DFT results

## Sn3Th3La2B in P63/mcm
DFT (r2SCAN) results
volumetric mass density: 8.42 g cm⁻³
formation energy with respect to competing phases: 23 meV atom⁻¹
cohesion energy: 5.31 eV/atom
density of states at the Fermi level: 0.50 per eV per atom

## SnPbGeTe3 in Cm
DFT (r2SCAN) results
volumetric mass density: 6.68 g cm⁻³
formation energy with respect to competing phases: 32 meV atom⁻¹
cohesion energy: 3.04 eV/atom

## Al2B3 in R-3m
DFT (r2SCAN) results
volumetric mass density: 3.09 g cm⁻³
formation energy with respect to competing phases: 40 meV atom⁻¹
cohesion energy: 5.16 eV/atom
density of states at the Fermi level: 0.16 per eV per atom

## Al3Ag2Ca in P6/mmm
r2SCAN+rVV10 results
volumetric mass density: 4.91 g cm⁻³
formation energy with respect to competing phases: -29 meV atom⁻¹
cohesion energy: 3.59 eV/atom
density of states at the Fermi level: 0.25 per eV per atom

## InSbSe3 in C2/m
r2SCAN+rVV10 results
volumetric mass density: 5.86 g cm⁻³
formation energy with respect to competing phases: -7 meV atom⁻¹
cohesion energy: 3.20 eV/atom
experiment: InSbSe3 (α, orthorhombic): density 6.11 g/cm³ (calculated from lattice parameters)

## Al3Tl2K2Si3O12Cl in P23
DFT (r2SCAN) results
volumetric mass density: 3.59 g cm⁻³
formation energy with respect to competing phases: 19 meV atom⁻¹
cohesion energy: 5.62 eV/atom

## TlSbTe2 (thallium antimony ditelluride) in R-3m
rev-vdW-DF2 results
volumetric mass density: 7.14 g cm⁻³
formation energy with respect to competing phases: -22 meV atom⁻¹
experiment: density 7.34 g/cm³ (X-ray density)

## Zr3B4S in R-3m
DFT (r2SCAN) results
volumetric mass density: 6.00 g cm⁻³
formation energy with respect to competing phases: 85 meV atom⁻¹
cohesion energy: 6.78 eV/atom
density of states at the Fermi level: 0.19 per eV per atom